Relaxed structures from a DFT study of interstitial Fe at the 30° Shockley partial in Ge (Fd-3m)

They can include metastable forms and reference structures, such as a clean host or a free molecule. Learned potentials proposed many of the starting structures, and made any amorphous part.

The defect in the perfect supercell (FeGe576, charge +1, net moment 3 μB), relaxed in r2SCAN:
577
Lattice="20.8635 -19.6703 0 20.8635 19.6703 0 0 0 16.0607" pbc="T T T"
Ge 20.864 -17.212 0
Ge 23.182 -16.396 0
Ge 16.225 -13.933 0
Ge 23.175 -13.939 0
Ge 18.544 -13.114 0
Ge 25.493 -13.126 0
Ge 11.591 -10.654 0
Ge 18.542 -10.656 0
Ge 25.481 -10.67 0
Ge 27.805 -9.874 0
Ge 13.908 -9.835 0
Ge 20.86 -9.836 0
Ge 13.908 -7.377 0
Ge 20.857 -7.378 0
Ge 27.688 -7.424 -0.001
Ge 9.273 -6.557 0
Ge 16.225 -6.557 0
Ge 23.173 -6.556 0
Ge 29.986 -6.606 0.006
Ge 9.274 -4.099 0
Ge 16.226 -4.099 0
Ge 23.177 -4.098 0
Ge 30.113 -4.121 0
Ge 37.113 -4.091 0
Ge 4.64 -3.279 0
Ge 11.591 -3.28 0
Ge 18.544 -3.279 0
Ge 25.494 -3.275 0
Ge 32.488 -3.244 -0.001
Ge 4.638 -0.821 0
Ge 11.591 -0.821 0
Ge 18.544 -0.821 0
Ge 25.496 -0.817 0
Ge 32.44 -0.776 -0.001
Ge 39.415 -0.815 0
Ge 0.006 0.001 0
Ge 6.956 -0.002 0
Ge 13.909 -0.002 0
Ge 20.862 0 0
Ge 27.813 0.002 0
Ge 34.779 0 0
Ge 6.955 2.457 0
Ge 13.91 2.456 0
Ge 20.863 2.458 0
Ge 27.817 2.461 0
Ge 34.771 2.461 0
Ge 9.273 3.274 0
Ge 16.228 3.274 0
Ge 23.181 3.278 0
Ge 30.134 3.281 0
Ge 37.092 3.278 0
Ge 9.272 5.733 0
Ge 16.231 5.731 0
Ge 23.183 5.736 0
Ge 30.136 5.74 0
Ge 11.593 6.544 0
Ge 18.547 6.553 0
Ge 25.5 6.557 0
Ge 32.454 6.558 0
Ge 11.595 9.002 0
Ge 18.551 9.011 0
Ge 25.501 9.015 0
Ge 13.912 9.81 0
Ge 20.868 9.834 0
Ge 27.819 9.835 0
Ge 13.966 12.267 -0.001
Ge 20.869 12.292 0
Ge 27.819 12.293 0
Ge 16.264 13.125 0
Ge 23.186 13.113 0
Ge 23.186 15.572 0
Ge 18.565 16.398 0
Ge 19.707 -16.39 2.008
Ge 19.703 -13.933 2.008
Ge 26.658 -13.935 2.008
Ge 15.068 -13.112 2.008
Ge 22.021 -13.115 2.008
Ge 15.067 -10.654 2.007
Ge 22.017 -10.657 2.008
Ge 28.977 -10.659 2.013
Ge 10.432 -9.835 2.007
Ge 17.385 -9.835 2.008
Ge 24.335 -9.839 2.01
Ge 10.432 -7.377 2.008
Ge 17.383 -7.377 2.007
Ge 24.318 -7.381 2.014
Ge 31.266 -7.381 1.996
Ge 12.749 -6.557 2.008
Ge 19.7 -6.557 2.008
Ge 26.63 -6.551 2.034
Ge 33.658 -6.552 2.024
Ge 5.798 -4.099 2.008
Ge 12.75 -4.099 2.007
Ge 19.702 -4.099 2.007
Ge 26.656 -4.093 2.006
Ge 33.648 -4.064 2.043
Ge 8.115 -3.279 2.007
Ge 15.068 -3.279 2.007
Ge 22.02 -3.278 2.008
Ge 28.979 -3.278 2.019
Ge 35.968 -3.265 2.007
Ge 1.163 -0.819 2.008
Ge 8.115 -0.821 2.007
Ge 15.068 -0.821 2.008
Ge 22.02 -0.82 2.007
Ge 28.971 -0.818 2.007
Ge 35.939 -0.809 2.011
Ge 3.481 0 2.008
Ge 10.432 -0.002 2.007
Ge 17.386 -0.002 2.008
Ge 24.337 0.001 2.008
Ge 31.285 0.008 2.022
Ge 38.258 0.006 2.008
Ge 3.478 2.458 2.008
Ge 10.432 2.456 2.008
Ge 17.387 2.456 2.008
Ge 24.34 2.459 2.007
Ge 31.294 2.467 2.009
Ge 38.252 2.463 2.008
Ge 5.797 3.276 2.008
Ge 12.75 3.274 2.008
Ge 19.704 3.277 2.008
Ge 26.657 3.279 2.008
Ge 33.614 3.281 2.009
Ge 12.752 5.732 2.01
Ge 19.707 5.735 2.008
Ge 26.659 5.738 2.007
Ge 33.613 5.74 2.007
Ge 15.071 6.548 2.008
Ge 8.114 6.552 2.008
Ge 22.024 6.556 2.007
Ge 28.976 6.558 2.008
Ge 15.078 9.006 2.009
Ge 22.026 9.014 2.008
Ge 28.977 9.016 2.007
Ge 10.437 9.826 2.001
Ge 17.393 9.832 2.007
Ge 24.343 9.835 2.008
Ge 17.4 12.29 2.012
Ge 24.344 12.293 2.008
Ge 19.716 13.114 2.01
Ge 26.661 13.113 2.007
Ge 19.714 15.572 2.01
Ge 22.03 16.393 2.008
Ge 20.865 -17.211 4.015
Ge 23.183 -16.393 4.015
Ge 16.227 -13.932 4.016
Ge 23.18 -13.935 4.015
Ge 18.545 -13.113 4.016
Ge 25.499 -13.116 4.016
Ge 11.591 -10.654 4.015
Ge 18.543 -10.655 4.016
Ge 25.496 -10.658 4.016
Ge 13.908 -9.835 4.015
Ge 20.86 -9.836 4.016
Ge 27.815 -9.839 4.018
Ge 13.908 -7.376 4.015
Ge 20.854 -7.378 4.018
Ge 27.818 -7.382 4.019
Ge 9.273 -6.557 4.015
Ge 16.226 -6.557 4.016
Ge 23.169 -6.556 4.022
Ge 30.134 -6.546 4.02
Ge 9.274 -4.099 4.015
Ge 16.226 -4.099 4.015
Ge 23.179 -4.098 4.015
Ge 30.133 -4.093 4.025
Ge 37.102 -4.096 4.022
Ge 4.64 -3.279 4.016
Ge 11.591 -3.279 4.015
Ge 18.544 -3.279 4.015
Ge 25.497 -3.276 4.017
Ge 32.445 -3.268 4.033
Ge 4.638 -0.821 4.016
Ge 11.591 -0.821 4.015
Ge 18.545 -0.821 4.015
Ge 25.496 -0.818 4.016
Ge 32.458 -0.811 4.021
Ge 39.413 -0.818 4.016
Ge 0.004 0.001 4.016
Ge 6.956 -0.002 4.015
Ge 13.909 -0.002 4.015
Ge 20.862 0 4.015
Ge 27.813 0.001 4.017
Ge 34.776 0.005 4.018
Ge 6.955 2.456 4.016
Ge 13.91 2.456 4.016
Ge 20.864 2.458 4.015
Ge 27.817 2.46 4.015
Ge 34.774 2.463 4.016
Ge 9.273 3.274 4.015
Ge 16.228 3.275 4.015
Ge 23.181 3.278 4.015
Ge 30.134 3.282 4.017
Ge 37.092 3.281 4.016
Ge 9.271 5.732 4.016
Ge 16.23 5.732 4.016
Ge 23.183 5.736 4.015
Ge 30.136 5.74 4.015
Ge 11.588 6.551 4.015
Ge 18.547 6.554 4.015
Ge 25.5 6.557 4.015
Ge 32.454 6.558 4.015
Ge 11.587 9.011 4.018
Ge 18.55 9.012 4.016
Ge 25.501 9.015 4.015
Ge 13.909 9.814 4.015
Ge 20.867 9.834 4.016
Ge 27.819 9.835 4.015
Ge 20.87 12.292 4.018
Ge 27.819 12.293 4.015
Ge 16.232 13.116 4.012
Ge 23.187 13.113 4.016
Ge 23.186 15.571 4.016
Ge 18.556 16.394 4.018
Ge 13.918 12.271 4.051
Ge 19.706 -16.391 6.023
Ge 19.704 -13.933 6.023
Ge 26.658 -13.936 6.023
Ge 15.068 -13.112 6.023
Ge 22.022 -13.114 6.023
Ge 15.067 -10.654 6.023
Ge 22.02 -10.656 6.023
Ge 28.975 -10.659 6.025
Ge 10.432 -9.835 6.023
Ge 17.385 -9.835 6.023
Ge 24.338 -9.837 6.023
Ge 10.432 -7.377 6.022
Ge 17.383 -7.377 6.024
Ge 24.337 -7.379 6.022
Ge 31.291 -7.381 6.026
Ge 12.749 -6.557 6.022
Ge 19.7 -6.557 6.025
Ge 26.655 -6.556 6.024
Ge 33.603 -6.551 6.034
Ge 5.798 -4.099 6.023
Ge 12.75 -4.099 6.023
Ge 19.703 -4.099 6.023
Ge 26.656 -4.098 6.024
Ge 33.62 -4.094 6.028
Ge 8.116 -3.279 6.023
Ge 15.068 -3.279 6.023
Ge 22.021 -3.278 6.023
Ge 28.971 -3.273 6.03
Ge 35.937 -3.273 6.025
Ge 1.162 -0.82 6.023
Ge 8.115 -0.821 6.023
Ge 15.068 -0.821 6.023
Ge 22.021 -0.82 6.023
Ge 28.976 -0.815 6.024
Ge 35.936 -0.816 6.024
Ge 3.48 -0.001 6.023
Ge 10.432 -0.002 6.023
Ge 17.386 -0.002 6.022
Ge 24.338 0.001 6.024
Ge 31.293 0.007 6.026
Ge 38.254 0.003 6.023
Ge 3.478 2.457 6.023
Ge 10.432 2.456 6.023
Ge 17.387 2.456 6.023
Ge 24.34 2.459 6.023
Ge 31.295 2.464 6.023
Ge 38.252 2.461 6.023
Ge 5.796 3.276 6.023
Ge 12.749 3.276 6.022
Ge 19.704 3.277 6.023
Ge 26.658 3.279 6.022
Ge 33.614 3.282 6.023
Ge 12.75 5.735 6.023
Ge 19.706 5.735 6.023
Ge 26.659 5.737 6.022
Ge 33.614 5.74 6.023
Ge 8.112 6.553 6.023
Ge 15.069 6.55 6.023
Ge 22.024 6.556 6.023
Ge 28.976 6.559 6.023
Ge 15.073 9.008 6.027
Ge 22.025 9.014 6.023
Ge 28.977 9.016 6.023
Ge 10.428 9.832 6.024
Ge 17.389 9.833 6.022
Ge 24.343 9.834 6.023
Ge 17.388 12.291 6.023
Ge 24.344 12.292 6.024
Ge 19.707 13.114 6.021
Ge 26.661 13.113 6.023
Ge 19.711 15.572 6.025
Ge 22.028 16.392 6.024
Ge 20.865 -17.211 8.03
Ge 23.182 -16.393 8.03
Ge 16.227 -13.932 8.03
Ge 23.18 -13.935 8.03
Ge 18.545 -13.113 8.03
Ge 25.498 -13.116 8.03
Ge 11.591 -10.654 8.03
Ge 18.544 -10.655 8.03
Ge 25.497 -10.658 8.03
Ge 13.908 -9.834 8.03
Ge 20.862 -9.835 8.03
Ge 27.814 -9.837 8.03
Ge 13.907 -7.376 8.03
Ge 20.862 -7.378 8.03
Ge 27.812 -7.379 8.03
Ge 9.274 -6.557 8.03
Ge 16.223 -6.557 8.03
Ge 23.18 -6.557 8.03
Ge 30.128 -6.556 8.031
Ge 9.274 -4.099 8.03
Ge 16.227 -4.099 8.03
Ge 23.179 -4.099 8.03
Ge 30.137 -4.098 8.03
Ge 37.096 -4.097 8.03
Ge 4.64 -3.279 8.03
Ge 11.591 -3.279 8.03
Ge 18.544 -3.279 8.03
Ge 25.496 -3.277 8.03
Ge 32.453 -3.272 8.03
Ge 4.638 -0.821 8.03
Ge 11.591 -0.821 8.03
Ge 18.544 -0.821 8.03
Ge 25.498 -0.819 8.03
Ge 32.456 -0.814 8.03
Ge 39.413 -0.818 8.03
Ge 0.003 0.001 8.03
Ge 6.956 -0.002 8.03
Ge 13.909 -0.001 8.03
Ge 20.861 0 8.03
Ge 27.815 0.004 8.03
Ge 34.774 0.004 8.03
Ge 6.955 2.456 8.03
Ge 13.909 2.458 8.03
Ge 20.864 2.458 8.03
Ge 27.817 2.462 8.03
Ge 34.774 2.462 8.03
Ge 9.273 3.275 8.03
Ge 16.228 3.274 8.03
Ge 23.181 3.278 8.03
Ge 30.135 3.282 8.03
Ge 37.092 3.28 8.03
Ge 9.272 5.734 8.03
Ge 16.23 5.732 8.03
Ge 23.183 5.736 8.03
Ge 30.136 5.74 8.03
Ge 11.59 6.553 8.03
Ge 18.546 6.554 8.03
Ge 25.5 6.556 8.03
Ge 32.454 6.558 8.03
Ge 11.591 9.012 8.031
Ge 18.549 9.013 8.03
Ge 25.501 9.014 8.03
Ge 13.908 9.831 8.03
Ge 20.866 9.834 8.03
Ge 27.819 9.835 8.03
Ge 13.915 12.289 8.029
Ge 20.864 12.292 8.03
Ge 27.82 12.293 8.03
Ge 16.23 13.115 8.03
Ge 23.182 13.113 8.03
Ge 23.186 15.571 8.03
Ge 18.551 16.394 8.03
Ge 19.706 -16.391 10.038
Ge 19.704 -13.933 10.038
Ge 26.658 -13.936 10.037
Ge 15.068 -13.112 10.037
Ge 22.022 -13.114 10.038
Ge 15.067 -10.654 10.037
Ge 22.02 -10.656 10.038
Ge 28.975 -10.659 10.036
Ge 10.432 -9.835 10.038
Ge 17.385 -9.835 10.037
Ge 24.338 -9.836 10.037
Ge 10.432 -7.377 10.038
Ge 17.382 -7.377 10.037
Ge 24.338 -7.378 10.039
Ge 31.291 -7.381 10.037
Ge 12.749 -6.557 10.038
Ge 19.699 -6.557 10.035
Ge 26.656 -6.556 10.037
Ge 33.603 -6.551 10.024
Ge 5.798 -4.099 10.038
Ge 12.75 -4.099 10.038
Ge 19.703 -4.099 10.038
Ge 26.656 -4.098 10.037
Ge 33.619 -4.093 10.032
Ge 8.116 -3.279 10.038
Ge 15.068 -3.279 10.038
Ge 22.02 -3.278 10.037
Ge 28.972 -3.273 10.031
Ge 35.937 -3.273 10.036
Ge 1.162 -0.82 10.037
Ge 8.115 -0.821 10.038
Ge 15.068 -0.821 10.038
Ge 22.02 -0.82 10.037
Ge 28.976 -0.815 10.037
Ge 35.936 -0.816 10.036
Ge 3.48 -0.001 10.038
Ge 10.432 -0.002 10.038
Ge 17.386 -0.002 10.038
Ge 24.337 0.001 10.037
Ge 31.293 0.007 10.034
Ge 38.254 0.003 10.037
Ge 3.478 2.457 10.038
Ge 10.432 2.456 10.037
Ge 17.387 2.456 10.038
Ge 24.34 2.459 10.038
Ge 31.295 2.464 10.037
Ge 38.252 2.461 10.037
Ge 5.796 3.276 10.038
Ge 12.749 3.276 10.038
Ge 19.704 3.277 10.038
Ge 26.658 3.279 10.038
Ge 33.614 3.282 10.037
Ge 12.75 5.735 10.038
Ge 19.706 5.735 10.037
Ge 26.659 5.737 10.038
Ge 33.614 5.74 10.038
Ge 15.069 6.55 10.037
Ge 8.112 6.553 10.037
Ge 22.024 6.556 10.038
Ge 28.976 6.559 10.037
Ge 15.073 9.008 10.033
Ge 22.025 9.014 10.037
Ge 28.977 9.016 10.038
Ge 10.428 9.832 10.037
Ge 17.389 9.832 10.038
Ge 24.343 9.834 10.037
Ge 17.389 12.291 10.036
Ge 24.343 12.292 10.037
Ge 19.707 13.114 10.039
Ge 26.661 13.113 10.037
Ge 19.711 15.572 10.035
Ge 22.028 16.392 10.037
Ge 20.865 -17.211 12.045
Ge 23.183 -16.393 12.045
Ge 16.227 -13.932 12.045
Ge 23.18 -13.935 12.045
Ge 18.545 -13.113 12.045
Ge 25.499 -13.116 12.045
Ge 11.591 -10.654 12.045
Ge 18.542 -10.655 12.045
Ge 25.496 -10.658 12.044
Ge 13.908 -9.835 12.045
Ge 20.86 -9.836 12.044
Ge 27.815 -9.839 12.043
Ge 13.908 -7.377 12.045
Ge 20.854 -7.378 12.043
Ge 27.819 -7.381 12.042
Ge 9.273 -6.557 12.045
Ge 16.226 -6.557 12.045
Ge 23.169 -6.556 12.039
Ge 30.135 -6.546 12.045
Ge 9.274 -4.099 12.045
Ge 16.226 -4.099 12.045
Ge 23.179 -4.098 12.046
Ge 30.133 -4.093 12.036
Ge 37.102 -4.096 12.038
Ge 4.64 -3.279 12.045
Ge 11.591 -3.279 12.045
Ge 18.544 -3.279 12.045
Ge 25.497 -3.276 12.043
Ge 32.445 -3.268 12.027
Ge 4.638 -0.821 12.045
Ge 11.591 -0.821 12.045
Ge 18.545 -0.821 12.045
Ge 25.496 -0.818 12.044
Ge 32.458 -0.811 12.039
Ge 39.413 -0.818 12.044
Ge 0.004 0.001 12.045
Ge 6.956 -0.002 12.045
Ge 13.909 -0.002 12.045
Ge 20.862 0 12.045
Ge 27.813 0.001 12.043
Ge 34.777 0.005 12.042
Ge 6.955 2.456 12.045
Ge 13.91 2.456 12.045
Ge 20.864 2.458 12.045
Ge 27.817 2.46 12.046
Ge 34.774 2.463 12.044
Ge 9.273 3.274 12.045
Ge 16.228 3.275 12.045
Ge 23.181 3.278 12.045
Ge 30.134 3.282 12.043
Ge 37.092 3.281 12.045
Ge 9.271 5.732 12.044
Ge 16.23 5.732 12.044
Ge 23.183 5.736 12.045
Ge 30.136 5.74 12.045
Ge 11.588 6.552 12.047
Ge 18.547 6.554 12.045
Ge 25.5 6.557 12.045
Ge 32.454 6.558 12.045
Ge 11.587 9.012 12.044
Ge 18.55 9.012 12.044
Ge 25.501 9.015 12.045
Ge 13.909 9.812 12.045
Ge 20.867 9.834 12.045
Ge 27.819 9.835 12.045
Ge 13.921 12.268 12.002
Ge 20.87 12.292 12.043
Ge 27.819 12.293 12.045
Ge 16.233 13.117 12.048
Ge 23.187 13.113 12.044
Ge 23.186 15.571 12.044
Ge 18.556 16.394 12.043
Ge 28.978 -10.658 14.048
Ge 24.318 -7.381 14.047
Ge 26.629 -6.55 14.026
Ge 33.668 -6.552 14.029
Ge 33.65 -4.064 14.015
Ge 28.979 -3.278 14.042
Ge 35.94 -0.808 14.05
Ge 31.285 0.008 14.038
Ge 17.399 12.29 14.049
Ge 19.707 -16.39 14.053
Ge 19.703 -13.932 14.053
Ge 26.658 -13.935 14.052
Ge 15.068 -13.113 14.053
Ge 22.021 -13.115 14.052
Ge 15.067 -10.654 14.053
Ge 22.017 -10.657 14.052
Ge 10.432 -9.835 14.053
Ge 17.385 -9.835 14.053
Ge 24.335 -9.839 14.05
Ge 10.432 -7.377 14.053
Ge 17.383 -7.377 14.053
Ge 31.269 -7.376 14.072
Ge 12.749 -6.557 14.053
Ge 19.7 -6.557 14.053
Ge 5.798 -4.099 14.053
Ge 12.75 -4.099 14.053
Ge 19.702 -4.099 14.053
Ge 26.655 -4.093 14.054
Ge 8.115 -3.279 14.053
Ge 15.068 -3.279 14.053
Ge 22.02 -3.278 14.052
Ge 35.969 -3.264 14.054
Ge 1.163 -0.819 14.052
Ge 8.115 -0.821 14.053
Ge 15.068 -0.821 14.053
Ge 22.02 -0.82 14.053
Ge 28.971 -0.818 14.053
Ge 3.481 0 14.053
Ge 10.432 -0.002 14.053
Ge 17.386 -0.002 14.053
Ge 24.337 0.001 14.052
Ge 38.259 0.007 14.052
Ge 3.478 2.458 14.053
Ge 10.432 2.456 14.053
Ge 17.387 2.456 14.053
Ge 24.34 2.459 14.053
Ge 31.294 2.467 14.052
Ge 38.253 2.464 14.052
Ge 5.797 3.277 14.053
Ge 12.75 3.274 14.053
Ge 19.704 3.277 14.053
Ge 26.657 3.279 14.053
Ge 33.614 3.281 14.052
Ge 12.752 5.732 14.051
Ge 19.707 5.735 14.053
Ge 26.659 5.738 14.053
Ge 33.613 5.739 14.053
Ge 15.071 6.548 14.053
Ge 8.115 6.553 14.053
Ge 22.024 6.556 14.053
Ge 28.976 6.558 14.053
Ge 15.078 9.006 14.052
Ge 22.026 9.014 14.053
Ge 28.977 9.016 14.053
Ge 10.438 9.83 14.062
Ge 17.393 9.832 14.053
Ge 24.343 9.835 14.053
Ge 24.344 12.293 14.053
Ge 19.715 13.114 14.05
Ge 26.661 13.113 14.053
Ge 19.714 15.572 14.05
Ge 22.03 16.393 14.052
Fe 32.393 -5.767 16.045
